compound, space group, case, method, result
PrHoNi2P4, Immm, -, PBE, lattice constant a 3.913 angstrom; b-axis lattice constant 7.809 angstrom; lattice parameter c 18.03 angstrom
B2 N1 P1, Pmm2, under 1 GPa, rev-vdW-DF2, lattice constant a 2.828 angstrom; b-axis lattice constant 6.797 angstrom; lattice parameter c 5.046 angstrom; density 2.281 g/cm^3; mean nearest-neighbour distance 1.562 angstrom; minimum first-shell distance around B 1.457 angstrom